SiSBr2 (C2/m) / rVV10 / density of states within about 0.2 eV of the Fermi level 0.314 states/eV per atom
HfTi2N3 (I4/mmm), +2.25% biaxial strain in the (001) plane, other dimensions held / LDA / density of states within about 0.2 eV of the Fermi level 0.412 states/eV per atom
rhombohedral C1 Ge3 Si2 Sn2 (R3m), -3% (0001) biaxial strain, out-of-plane dimension fixed / PBE / density of states within about 0.2 eV of the Fermi level 0.129 states/eV per atom
tetragonal Ca2 La1 N4 Ta1 (I-4m2), pressurized to 6 GPa / WC (remark: doubtful) / density of states within about 0.2 eV of the Fermi level 0.053 states/eV per atom
SiTi (I-4m2) / PBE / density of states within about 0.2 eV of the Fermi level 0.416 states/eV per atom / mean Fermi velocity 3.857 10⁵ m/s
tetragonal Ag3 Au3 Sn2 (P4mm), pressurized to 10 GPa / LDA / density of states within about 0.2 eV of the Fermi level 0.283 states/eV per atom
monoclinic P2 Ru3 Ta3 (Pm) / PBE / density of states within about 0.2 eV of the Fermi level 0.411 states/eV per atom
tetragonal CuO (copper(II) oxide) (P4_2/mmc), +4.5% isotropic strain within the (100) plane / PBE / density of states within about 0.2 eV of the Fermi level 0.554 states/eV per atom / mean Fermi velocity 3.015 10⁵ m/s
Zr3O (P6322), +1% biaxial strain in the (10-10) plane / r2SCAN (remark: doubtful: the average over energy may be far from the value at the Fermi level itself, and can even change the other way) / density of states within about 0.2 eV of the Fermi level 0.635 states/eV per atom
orthorhombic Co1 Rh1 Ru1 Ta1 (Pmmm), pressurized to 7.5 GPa / PBE / density of states within about 0.2 eV of the Fermi level 0.911 states/eV per atom / mean Fermi velocity 3.831 10⁵ m/s
cubic La1 Li3 (Fm-3m) / SCAN / density of states within about 0.2 eV of the Fermi level 1.081 states/eV per atom / mean Fermi velocity 2.359 10⁵ m/s
monoclinic In1 Ni2 Sb1 (P2_1), pressurized to 6 GPa / LDA / density of states within about 0.2 eV of the Fermi level 0.426 states/eV per atom
α-ZrSi (Pnma), +3.38% shear strain between [010] and [100] / LDA / density of states within about 0.2 eV of the Fermi level 0.264 states/eV per atom
SnCuO2 (P4mm) / PBE+D3(BJ) / density of states within about 0.2 eV of the Fermi level 0.440 states/eV per atom / mean Fermi velocity 3.327 10⁵ m/s
monoclinic Ni2 Pd1 Pt1 Si4 (Pm), +2% isotropic strain within the (010) plane / PW91 / density of states within about 0.2 eV of the Fermi level 0.360 states/eV per atom / energy relative to the unstrained cell 5.901 meV/atom / mean in-plane stress, positive in tension 2.782 GPa
orthorhombic Cd3 Te4 Zn1 (Cmmm) / AM05 / density of states within about 0.2 eV of the Fermi level 0.299 states/eV per atom
tetragonal Ca1 Ga1 N1 (P4/nmm), -0.8% isotropic strain within the (001) plane / PBEsol / density of states within about 0.2 eV of the Fermi level 0.146 states/eV per atom / energy relative to the unstrained cell 1.234 meV/atom / mean in-plane stress, positive in tension -1.481 GPa
cubic perovskite CaNbO3 / r2SCAN / density of states within about 0.2 eV of the Fermi level 0.239 states/eV per atom / shear modulus (Hill average) 70.05 GPa / Young's modulus (Hill average) 187.5 GPa / elastic constant C11 386.1 GPa / elastic constant C12 97.33 GPa / elastic constant C44 41.17 GPa
trigonal Mo1 N2 Nb1 (P-3m1) / r2SCAN / density of states within about 0.2 eV of the Fermi level 0.393 states/eV per atom
tetragonal Fe6 Ni1 Pt1 (P4/mmm) / PBEsol / density of states within about 0.2 eV of the Fermi level 0.989 states/eV per atom / spin polarisation near the Fermi level -55.38 % / largest spin moment on one atom 2.688 μB
Zr2HfSe6 (I4/mmm), at 6 GPa / WC / density of states within about 0.2 eV of the Fermi level 0.478 states/eV per atom
rhombohedral Au1 Cu1 Te2 (R-3m) / PBEsol / density of states within about 0.2 eV of the Fermi level 0.482 states/eV per atom / mean Fermi velocity 8.579 10⁵ m/s
orthorhombic S1 Se1 Ti2 (Imm2), -0.75% isotropic strain within the (100) plane / LDA (remark: doubtful) / density of states within about 0.2 eV of the Fermi level 0.192 states/eV per atom
fcc iridium / r2SCAN / density of states within about 0.2 eV of the Fermi level 0.882 states/eV per atom / mean Fermi velocity 8.177 10⁵ m/s / shear modulus (Hill average) 238.0 GPa / Young's modulus (Hill average) 590.5 GPa / elastic constant C11 632.7 GPa / elastic constant C12 253.0 GPa [experimental value: shear modulus 209 GPa (polycrystal, 298 K), Young's modulus 530 GPa, C11 590 GPa (fcc), C12 242 GPa (single crystal, 300 K)]
PtSnWSe6 (P3m1), at 2 GPa / r2SCAN+rVV10 (remark: doubtful) / density of states within about 0.2 eV of the Fermi level 0.167 states/eV per atom
orthorhombic Co4 Hf1 Si4 Zr1 (Cmmm), sheared by +2.25% between the [001] and [100] axes / PBE / density of states within about 0.2 eV of the Fermi level 0.524 states/eV per atom
monoclinic Ni1 Pd1 Sn2 (P2_1/m) / LDA / density of states within about 0.2 eV of the Fermi level 0.356 states/eV per atom
monoclinic C1 Ge2 Si2 Zr1 (Cm) / r2SCAN (remark: doubtful) / density of states within about 0.2 eV of the Fermi level 0.288 states/eV per atom
NbMoCN (R3m), -3% biaxial strain in the (0001) plane, other dimensions held / LDA / density of states within about 0.2 eV of the Fermi level 0.389 states/eV per atom / mean Fermi velocity 5.504 10⁵ m/s
tetragonal chromium monoboride, under uniaxial strain of -1.5% in the [100] direction / r2SCAN / density of states within about 0.2 eV of the Fermi level 0.471 states/eV per atom
rhombohedral Fe2 La1 O6 Sb1 (R3) / PBEsol / density of states within about 0.2 eV of the Fermi level 0.409 states/eV per atom / spin polarisation near the Fermi level -99.46 % / largest spin moment on one atom 3.256 μB
Nd2CuO4-type La2PdO4, pressurized to 6 GPa / r2SCAN (remark: doubtful) / density of states within about 0.2 eV of the Fermi level 0.254 states/eV per atom